α-cristobalite SiO2(101) with 4.9 single silanols per nm², reaction Hf-O-H* + ZrCl4 → Hf-O-ZrCl3* + HCl (next cycle's ligand exchange; following O-H* + HfCl4 → O-HfCl3* + HCl and then O-HfCl3* + H2O → O-HfCl2(OH)* + HCl and then O-HfCl2(OH)* + H2O → O-HfCl(OH)2* + HCl and then O-HfCl(OH)2* + H2O → O-Hf(OH)3* + HCl; the grafted Hf is bonded to one O and one OH of the surface), 1.63 nm² cell by transition-state theory on RPBE//r²SCAN+rVV10 (remark: r2SCAN+rVV10 missed its lab check on barriers; a lower path may exist) → log10 of the rate constant of crossing the barrier in s⁻¹ (from the adsorbed state, 100 °C) -1.3, log10 of the rate constant of crossing the barrier in s⁻¹ (from the adsorbed state, 200 °C) 1.7, log10 of the rate constant of crossing the barrier in s⁻¹ (from the adsorbed state, 300 °C) 3.6, log10 of the rate constant of crossing the barrier in s⁻¹ (from the adsorbed state, 400 °C) 5.0